{"formula": "h-MgO", "sg": "P63/mmc", "case": "started as wurtzite", "xc": "DFT (LDA)", "lowest optical-branch frequency at the BZ center (negative for an imaginary mode) [cm^-1]": 297.1, "orientationally averaged electronic relative permittivity εr,∞": 2.946, "directionally averaged long-wavelength refractive index": 1.716, "refractive index difference ne − no": 0.000, "experiment": "MgO (Fm-3m): refractive index = 1.74 (mean index); MgO (phase not stated): electronic permittivity = 2.95 (optical frequencies)"}